DFT results

oxygen vacancy (V_O) close to the interface between amorphous HfO2 and amorphous InGaZnO4 (1.0 Å into the amorphous InGaZnO4 from interface 1, total charge +2, reaction: H in the O vacancy + H on a nearby anion → the vacancy + H2) was studied in DFT (r2SCAN) (remark: one path at one site in one model; not checked against measurements), where its ETS − EIS equals 2.11 eV, its ETS − EFS equals 0.55 eV and its ΔE_rxn equals 1.56 eV. Within optB88-vdW//r²SCAN+rVV10, the reaction Mo(NMe2)4 → Mo(NMe2)3* + NMe2* (Mo(NMe2)4 = tetrakis(dimethylamido)molybdenum) at a full inhibitor layer of bis(dimethylamino)dimethylsilane (bound by SiMe2(NMe2)2 → SiC4H12N* + C2H6N*; 1.3 per nm²) on bare W(110) (1.48 nm² cell) (remark: not checked against measurements; a product has no bond to the surface, and might desorb; the inhibitors move aside, over an unknown barrier) is found to have an E(adsorbed products) − E(separated reactants) of 0.72 eV. wurtzite AlN with B on 16.7% of the cation sites ((0001) film at -3% biaxial strain, one quasi-random Al40B8N48 cell, lowest unconstrained path found for polarization reversal in 48 formula units) was studied in r²SCAN+rVV10 (remark: not checked against measurements), where its transition-state energy for polarization switching, relative to the initial polar state equals 83.0 meV per formula unit. Within B2GP-PLYP-D3(BJ)//ωB97X-D3(BJ), the gas-phase dissociative electron attachment e⁻ + BF3(OMe2) → BF3⁻ + Me2O (remark: not checked against measurements) is found to have a 0 K thermochemical limit for the reaction of 1.17 eV. Within binary-encounter-Bethe (BEB) theory on Hartree-Fock orbitals with an ωB97M-V threshold, gaseous Ba(OH)2 (name: dihydroxobarium) (remark: not checked against measurements; too low, as an outer core shell is left out) is found to have a maximum total ionisation cross section by electron impact of 8.21 Å² and an energy of the electron-impact ionisation cross-section maximum of 74 eV. Within optB86b-vdW on r²SCAN geometries, a substitutional Sn impurity at the Al site in tetragonal TiAl3 (titanium trialuminide) (space group I4/mmm) (the lowest of the inequivalent sites) (remark: not checked against measurements) is found to have an E_sol(Sn), μ_Sn = E_bulk(Sn), μ_Al = E_bulk(Al) of 0.36 eV. the gas-phase dissociative ionization e⁻ + SiMe4 → SiMe3 + CH3⁺ + 2 e⁻ was studied in r²SCAN-D4//ωB97X-D3(BJ) (remark: not checked against measurements), where its 0 K thermochemical limit for the reaction equals 13.77 eV. Within optB88-vdW//r²SCAN+rVV10, the reaction [C6H4N3]* + HfCp(NMe2)3 → NMe2* + [C6H4N3]Hf(C5H5)(NMe2)2 (HfCp(NMe2)3 = (cyclopentadienyl)tris(dimethylamido)hafnium) at a full inhibitor layer of benzotriazole (bound by benzotriazole + NH2* → C6H4N3* + NH3; 3.4 per nm²), less one molecule per cell, on amorphous Si3N4 with 4.3 NH2 and 4.3 NH per 100 Å² of surface (1.16 nm² cell) (remark: not checked against measurements; its edge-sharing tetrahedra may be unusually reactive; one patch of a glass that a learned potential made; the slab has a lower form) is found to have a ΔETS (vs. separated reactants) of 1.07 eV, an activation energy from the adsorbed state of 2.31 eV, an E(adsorbed products) − E(separated reactants) of -2.06 eV and an overall reaction energy, separated reactants to separated products of -0.64 eV. Within scalar-relativistic LDA, the copper–strontium neutral-atom pair in isolation (lowest electronic state found, relative to the separate atoms) (remark: not checked against measurements) is found to have an interaction potential at an internuclear distance of 0.25 Å of 11137.1 eV, an interaction potential at an internuclear distance of 0.3 Å of 7233.9 eV, an interaction potential at an internuclear distance of 0.35 Å of 4811.3 eV, an interaction potential at an internuclear distance of 0.4 Å of 3354.7 eV, an interaction potential at an internuclear distance of 0.45 Å of 2399.0 eV and an interaction potential at an internuclear distance of 0.5 Å of 1746.7 eV. Bis(ethylcyclopentadienyl)ruthenium adsorbed on a full inhibitor layer of (diethylamino)trimethylsilane (bound by SiMe3(NEt2) + H* → SiC3H9* + C4H11N; 2.8 per nm²) on a-SiO2 slab with 4.1 surface OH per nm² (1.45 nm² cell) was studied in r²SCAN+rVV10 (remark: one patch of a glass that a learned potential made; the slab has a lower form), where its closest H···H contact between the adsorbed molecule and the inhibitor layer equals 2.16 angstrom, its h(Ru) of the precursor above the uppermost heavy atom of the unperturbed layer equals 2.0 angstrom and its net Bader charge of the adsorbed molecule equals 0.01 e. Within rev-vdW-DF2, the reaction Ti(CH3CH(CH3)O)2(NH3)* → Ti(CH3CH(CH3)O)(NH3)* + CH3CH(CH3)O* on N/Ti-terminated TiN(100) is found to have a dTS(Ti-O), breaking bond of 3.17 angstrom, a ν_imag of the transition state (magnitude, slab frozen) of 17 1/cm, a net Bader charge of the adsorbate at the transition state of 0.04 e and a ZPE difference between transition state and initial state of -0.02 eV. Within r²SCAN-D4//PBE0-D3(BJ), the gas-phase reaction AlMe2(NiPr2) → AlHMe2 + iPrN=CMe2 (remark: not checked against measurements) is found to have a reaction enthalpy at 298 K of 154.7 kJ/mol. the scission of the Si-N bond of SiF3-N(SiH3)2 (a Si3N4 model cluster) by HF2⁻ in aqueous solution (3 further explicit waters, etchant at 1 mol/L, associative path) was studied in PBE0-D3(BJ)/SMD//B3LYP-D4 (remark: this method missed its lab check), where its ΔG(isolated reactants → Si–N cleavage TS4) at 25 °C equals -39.3 kJ/mol and its Gibbs free energy of the product complex relative to the separated reactants at 25 °C equals -61.1 kJ/mol. Within r²SCAN+rVV10, O-deficient Si-doped monoclinic ZrO2 (P21/c), 6.25% of cations replaced by Si and 1.56% of O sites vacant without charge compensation (stress-free, one quasi-random Zr30Si2O63 cell) is found to have a volumetric mass density of 5.636 g/cm³ and an effective polar vibrational mode frequency of 353 1/cm. Within PBE0-D3(BJ)//ωB97X-D3(BJ), electron-impact cracking of ZrH3(SH) gas to ZrH3⁺ + SH + 2e⁻ (remark: not checked against measurements) is found to have a 0 K thermochemical limit for the reaction of 11.45 eV. the reaction NbCp2* → Nb(Cp)* + (Cp)* on Si-terminated NbSi2(10-12) was studied in harmonic transition-state theory on rev-vdW-DF2 (remark: this method missed its lab check on barriers), where its decadic logarithm of the forward rate coefficient in s⁻¹ at 200 °C equals 11.3, its decadic logarithm of the forward rate coefficient in s⁻¹ at 300 °C equals 11.7, its decadic logarithm of the forward rate coefficient in s⁻¹ at 400 °C equals 11.9 and its common logarithm of the rate constant of the back reaction in s⁻¹ per site, at 300 °C and unit coverages equals 1.1. self-trapped holes (a peroxide at charge +2) in amorphous InGaZnO4 (cooled at 270 K/ps) was studied in HSE06 (relaxed in HSE06) (remark: a learned potential made the glass; not checked against measurements, and a related check on crystals missed), where its s.d. of the (+2/0) transition energy level across sites at the valence band maximum (VBM) equals 0.08 eV, its s.d. of the (+1/0) transition energy level across sites at the valence band maximum (VBM) equals 0.23 eV, its site-to-site standard deviation of the +2/0 thermodynamic transition level measured from the valence band maximum (sites at the valence band edge) equals 0.15 eV and its site-to-site standard deviation of the +1/0 thermodynamic transition level measured from the valence band maximum (sites at the valence band edge) equals 0.18 eV. An O atom (bonded to 1 In and 2 Ga; 3.98 Å from the defect) at interstitial H (charge -1; as a hydroxyl; nearest metals Ga at 2.4 Å, Ga at 2.5 Å, Ga at 2.5 Å, Ga at 2.8 Å and In at 2.9 Å) in amorphous indium gallium oxide with an atomic In:Ga ratio of 1:1 was studied in DFT (r2SCAN) (remark: not checked against measurements; a learned potential made the glass; it may ionize in a larger cell; metals trap two of the electrons, and in HSE06 such forms are almost never as stable as charge +1; includes a lasting rearrangement of the glass; without the cell's charged background, about 0.2 eV higher per unit of positive charge; with the core hole its sign may differ), where its initial-state ΔBE(O 1s) vs. the O mean in the defect-free film equals 0.06 eV and its O 1s binding energy shift without final-state effects, relative to the same atom in the absence of the defect equals 0.09 eV. Within ωB97M-V//r²SCAN+rVV10, the etch step (*Si)2(*SiH)SiH + NH3(g) → (*Si)(*SiH)SiH(NH2) + *SiH (NH3 breaking the Si-Si back bond) on dimer-reconstructed Si(100)-(2×1) surface with each dimer atom capped by one H (1.18 nm² cell) (remark: r2SCAN+rVV10 missed its lab check on barriers; a higher saddle may lie on the way) is found to have an activation barrier relative to the adsorbed state of 1.65 eV, an apparent activation barrier relative to the separated reactants of 1.34 eV, an Eb,rev of 1.12 eV and an Ea,overall (largest rise from any state to a later one) of 1.65 eV. the gas-phase dissociation Ta(NtBu)(NEt2)2 → Ta(NEt2)2 + NtBu was studied in r²SCAN-D4//ωB97X-D3(BJ) (remark: not checked against measurements), where its 0 K bond dissociation energy equals 5.87 eV. Within r²SCAN+rVV10, the reaction Mg-O + H2O → Mg-OH + H-O of one molecule with one Mg-O bond in CaMgSi2O6 in non-crystalline form (at the bond with the lowest transition state found) (remark: barely checked against measurements; a learned potential made the glass; probably about 0.2 eV too low, to judge by coupled cluster on molecules; the search is unsure in glasses with a metal; the molecule may have easier ways to react; the attacked bond doesn't fully break; includes the molecule's move from another atom, where it may react more easily) is found to have a reaction barrier measured from the molecule's most stable state beside the bond of 0.32 eV. Within RPBE, Al substituting for Cu at the coincidence interface of Al-terminated θ-CuAl2(001) with Ti(0001) (one antisite atom per 1.08 nm², matched at 3:15 surface cells, rotated by 15°, Ti strained by 0.1% and -3.6%) (remark: the same calculation in r2SCAN missed its lab check; an idealized interface, with no sites tried inside the Ti; the partner has distorted; the interface was relaxed in a higher electronic state; the conductor would break within itself first) is found to have a Rice-Wang change in the work of separation per antisite atom, antisite on the Ti fracture surface (negative if embrittling) of 0.67 eV. An O atom (bonded to 4 In; 3.66 Å from the defect) at an O vacancy (charge 0; the missing O was bonded to 2 In, 1 Ga and 1 Zn; nearest metals Zn at 1.5 Å, In at 1.9 Å, Ga at 2.5 Å, In at 2.6 Å and Zn at 3.1 Å) in a-In–Ga–Zn–O with cation ratio In:Ga:Zn = 2:1:2 was studied in HSE06 on r²SCAN geometries (remark: such values missed their lab check; a learned potential made the glass), where its ¹⁷O quadrupole coupling constant (C_Q) equals 1.95 MHz. Within HISS + transition-state theory with a kT/h prefactor, nitrogen vacancy (V_N) close to the interface between amorphous Al2O3 and amorphous Si3N4 (0.3 Å into the amorphous Si3N4 from interface 1, total charge +2, reaction: H in the N vacancy → the vacancy + H on a nearby anion) (remark: one path at one site in one model; not checked against measurements) is found to have a log10(k_forward [s⁻¹]), ZPE included, at 125 °C of -3.7, a log10(k_forward [s⁻¹]), ZPE included, at 400 °C of 3.3, a log10(k_rev/s⁻¹) with zero-point energy correction at 125 °C of -23.6 and a log10(k_rev/s⁻¹) with zero-point energy correction at 400 °C of -8.4.